1. BaTi2PbO6 (P4/mmm, no. 123): HSE theoretical lowest direct band-gap energy E_dir 3.205 eV
2. C4H10F4GeS2 (P2_1/c, no. 14), under 1.5 GPa pressure: HSE06+D3(BJ) theoretical lowest direct band-gap energy E_dir 6.056 eV